Within r²SCAN-L, the neutral O interstitial in Co1 H6 Li1 Na2 in P3̄m1 (pure-element reservoirs, 60-atom supercell) (remark: doubtful: it includes the strain energy of another functional's geometry) is found to have a formation energy of -2.7 eV. Within hybrid DFT (HSE06), a neutral Rb self-interstitial in Cs1 Pd1 Rb1 S2 in Imm2 (pure-element reservoirs, 35-atom supercell) (remark: doubtful: it includes the strain energy of another functional's geometry) is found to have a formation energy of 2.2 eV. Within hybrid DFT (HSE06), a neutral O interstitial in Zr4SnPN2 in P-6m2 (32-atom cell, from the pure elements) (remark: doubtful: it includes the strain energy of another functional's geometry) is found to have a formation energy of -2.3 eV. A neutral vacant Mg site (site 3 of 3) in Ir4 Mg3 Zr1 in P4/mmm (pure-element reservoirs, 32-atom supercell) was studied in hybrid DFT (HSE06) (remark: doubtful: it includes the strain energy of another functional's geometry), where its formation energy equals 3.9 eV. A neutral vacant Ga site (5-fold site) in Ga2 La1 Ni1 Rh1 in P4/nmm (pure-element reservoirs, 30-atom supercell) was studied in hybrid DFT (HSE06) (remark: doubtful: it includes the strain energy of another functional's geometry), where its formation energy equals 2.9 eV. A neutral vacant Ta site in Cu1 Ga1 Ta4 in I422 (pure-element reservoirs, 24-atom supercell) was studied in DFT (r2SCAN), where its formation energy equals 3.8 eV. Within DFT (PBEsol), neutral Pt on the Mg site in Mg1 Pt3 in I4/mmm (Mg-rich limit, 32-atom supercell) is found to have a formation energy of 2.8 eV. Within vdW-DF-C09, neutral Al on the As site (site 3 of 5) in Al4 As5 In4 Sb3 in Cm (pure-element reservoirs, 32-atom supercell) (remark: doubtful: it includes the strain energy of another functional's geometry) is found to have a formation energy of 1.7 eV. Within LAK, the neutral H interstitial in Pt9 Sc1 Ti2 in P4/mmm (pure-element reservoirs, 24-atom supercell) (remark: doubtful: it includes the strain energy of another functional's geometry) is found to have a formation energy of 1.0 eV. A neutral Al-on-Pt antisite (5-fold site) in LaPt2AlSi in P4/nmm (40-atom cell, from the pure elements) was studied in PET-OMat-S (machine-learned potential), where its formation energy equals 1.9 eV. Within DFT (r2SCAN), a neutral Fe-on-Cr antisite (site 2 of 2) in MgFeCr4O8 in Imm2 (28-atom cell, from the pure elements) (remark: doubtful: it includes the strain energy of another functional's geometry) is found to have a formation energy of 2.0 eV. A neutral vacant Zr site in N1 O1 Zr6 in P3̄1c (pure-element reservoirs, 32-atom supercell) was studied in mBEEF (remark: doubtful: it includes the strain energy of another functional's geometry), where its formation energy equals 3.2 eV. Within DFT (PBEsol), neutral Sn on the In site (next to 1 In, 6 Ni and 2 Sn) in In1 Ni2 Sn1 in Pmm2 (pure-element reservoirs, 24-atom supercell) is found to have a formation energy of -0.1 eV. Within DFT (r2SCAN), neutral Si on the Ge site in ordered Si₀.₅Ge₀.₂₅Sn₀.₂₅ in I2₁2₁2₁ (pure-element reservoirs, 32-atom supercell) is found to have a formation energy of 0.1 eV. Within r²SCAN+D3(BJ)-ATM+SOC, a neutral Ga self-interstitial in Ga2 Mg1 Zn6 in Immm (pure-element reservoirs, 27-atom supercell) (remark: doubtful: it includes the strain energy of another functional's geometry) is found to have a formation energy of 0.1 eV. Within r²SCAN+D3(BJ), the neutral C interstitial in Nb3 W5 in Im3̄m (W-rich limit, 32-atom supercell) is found to have a formation energy of 0.6 eV. Neutral Ga on the In site (site 1 of 2) in As6 B1 Ga3 In2 in Pmm2 (pure-element reservoirs, 24-atom supercell) was studied in DFT (PBEsol), where its formation energy equals -0.4 eV. Within r²SCAN+rVV10, a neutral vacant O site (2-fold site) in Al1 Ni1 O4 Sc1 in Imma (pure-element reservoirs, 28-atom supercell) (remark: not the ground state; doubtful: it includes the strain energy of another functional's geometry) is found to have a formation energy of 6.1 eV. A neutral vacant In site (site 1 of 3) in ordered Sc₀.₅In₀.₅N in P4mm (pure-element reservoirs, 48-atom supercell) was studied in PET-OMat-S (machine-learned potential), where its formation energy equals 3.7 eV. Within DFT (r2SCAN), a neutral vacant Ti site (site 2 of 2) in ordered Hf₀.₂₅Ti₀.₇₅N in I4/mmm (pure-element reservoirs, 32-atom supercell) is found to have a formation energy of 2.8 eV. A neutral vacant Al site in Al2 Fe3 Si1 in P6₃/mmc (pure-element reservoirs, 36-atom supercell) was studied in DFT (r2SCAN), where its formation energy equals 2.7 eV. A neutral Cl vacancy in Cs2TeCl4Br2 in I4/mmm (36-atom cell, from the pure elements) was studied in SevenNet-l3i5 (machine-learned potential), where its formation energy equals 1.2 eV. Within hybrid DFT (HSE06), a neutral vacant Sc site in Ga9 Hf2 Sc1 in P4/mmm (pure-element reservoirs, 48-atom supercell) (remark: doubtful: it includes the strain energy of another functional's geometry) is found to have a formation energy of 2.1 eV. A neutral vacant Nb site in Al1 Au1 Nb1 in P6̄m2 (pure-element reservoirs, 36-atom supercell) was studied in DFT (r2SCAN), where its formation energy equals 1.0 eV. A neutral Zn self-interstitial in Ir3 La1 Zn2 in P6/mmm (pure-element reservoirs, 36-atom supercell) was studied in DFT (r2SCAN), where its formation energy equals -0.1 eV. Within DFT (r2SCAN), neutral N on the Ga site (site 1 of 3) in Al3 As5 Ga3 N1 in Pm (pure-element reservoirs, 24-atom supercell) is found to have a formation energy of 4.3 eV. Within vdW-DF2, a neutral vacant Fe site in Co4 Fe4 Ni5 in I4/m (pure-element reservoirs, 26-atom supercell) (remark: doubtful: it includes the strain energy of another functional's geometry) is found to have a formation energy of 0.7 eV. Within DFT (PBEsol), a neutral Zn vacancy in Zr2AuZn in P4/mmm (32-atom cell, from the pure elements) is found to have a formation energy of 2.1 eV. Neutral Ta on the Ru site (next to 10 Ru and 2 Ta) in Ru5 Ta1 in C2/c (Ru-rich limit, 36-atom supercell) was studied in WC (remark: doubtful: it includes the strain energy of another functional's geometry), where its formation energy equals 0.0 eV. Within DFT (r2SCAN), neutral Si on the Ga site (4-fold site) in Ba1 Ga3 Si1 in I4mm (pure-element reservoirs, 45-atom supercell) is found to have a formation energy of 0.7 eV. A neutral N interstitial in Ti2WGe2 in P4/mbm (30-atom cell, from the pure elements) was studied in DFT (PBEsol), where its formation energy equals -1.0 eV. Within PET-OMat-S (machine-learned potential), neutral Zr on the Sb site in Ir1 Sb2 Zr6 in P31m (pure-element reservoirs, 27-atom supercell) is found to have a formation energy of 2.6 eV.